First-principles data

formula; symmetry; case; functional; remark; result
AlGa3Sc2Si4Ta2; C2; -; PET-OMAD-S (machine-learned potential); -; volume 15.9 Å³/atom
(110)-oriented S4SnTi surface; Imma; 10.2 Å film; PBE+rVV10L; doubtful: it includes the strain energy of another functional's geometry; surface energy 0.38 J/m2
(11-20)-oriented HgSeTeZn surface; R3m; 4.3 Å film; r²SCAN; -; electron affinity 3.55 eV
TaWS4; P-6m2; neutral W-on-Ta antisite, 24-atom cell; PBE+D3(BJ); -; "mean outward shift of the defect site's first shell of neighbours -0.030 Å; largest shift of a host atom 0.034 Å"
HfN2W; P-6; -; PBE; -; density of states within about 0.4 eV of the Fermi level 0.127 states/eV per atom
2H-WSSe; P63mc; Cl substituting for Se, 1 in 8; PBEsol; doubtful: it includes the strain energy of another functional's geometry; substitution energy 0.88 eV
WMo7N8; P-6m2; Bi substituting for Mo (site 4 of 4), 14.3% Bi; PBE; -; density of states within about 0.4 eV of the Fermi level 0.336 states/eV per atom
O2PbSn; P2_1/m; -; HSE06@PBE; -; calculated band gap 1.13 eV
FeIn4MnO8; F-43m; -; PBEsol; not the ground state; "largest spin moment on one atom 4.295 μB; energy of mixing from FeIn2O4 and MnIn2O4 in the Fd-3m structure 1.078 meV/atom"
ordered In0.5Ga0.5N; -; slab cut parallel to the (010) plane, about 12 Å thick (on the ordered crystal's own axes), with Sc for the outermost In; PBEsol; -; electron affinity 2.51 eV
(110)-oriented Al2RhRu surface; P4/mmm; 10.6 Å film; SevenNet-0 (machine-learned potential); -; surface energy 2.15 J/m2
1T-palladium ditelluride; -; under +0.8% of biaxial strain in the (0001) plane; PBEsol; -; density of states within about 0.4 eV of the Fermi level 0.430 states/eV per atom